compound, symmetry, system, functional, remark, result
TaC, "Fm-3m, cubic", "iridium impurity atoms dissolved, rich limits set by the pure elements or spontaneous vacancies, ignoring other compounds", PBEsol on r²SCAN geometries, not checked against measurements, "activation energy for interstitial diffusion at equilibrium under Ta-rich conditions, referenced to the most stable site 7.77 eV; activation energy for interstitial diffusion at equilibrium under C-rich conditions, referenced to the most stable site 8.20 eV"
TiB2, "P6/mmm, hexagonal", "manganese impurity atoms dissolved, rich limits set by the pure elements or spontaneous vacancies, ignoring other compounds", optB86b-vdW on r²SCAN geometries, not checked against measurements; may not be converged with the cell's size; this route is in doubt, "activation energy for interstitial diffusion at equilibrium under Ti-rich conditions, referenced to the most stable site 5.34 eV; activation energy for interstitial diffusion at equilibrium under B-rich conditions, referenced to the most stable site 8.63 eV"
IrSi, "Pnma, orthorhombic", "ruthenium impurity atoms dissolved, rich limits set by the pure elements or spontaneous vacancies, ignoring other compounds", r2SCAN, not checked against measurements, "activation energy for interstitial diffusion at equilibrium under Ir-rich conditions, referenced to the most stable site 3.80 eV; activation energy for interstitial diffusion at equilibrium under Si-rich conditions, referenced to the most stable site 5.26 eV"
Nb4N3, I4/mmm, "dissolved Au, rich limits set by the pure elements or spontaneous vacancies, ignoring other compounds", RPBE on r²SCAN geometries, not checked against measurements, "activation energy for interstitial diffusion at equilibrium under Nb-rich conditions, referenced to the most stable site 4.98 eV; activation energy for interstitial diffusion at equilibrium under N-rich conditions, referenced to the most stable site 6.35 eV"